{"compound": "Au2BaCs", "space_group": "Pmmn", "method": "PBE", "crystallographic density D_x [g/cm^3]": 7.17, "formation energy ΔE_cp relative to the most competing phases [meV/atom]": 31, "cohesive energy per atom [eV per atom]": 2.71, "density of states at the Fermi level [per eV per atom]": 0.46}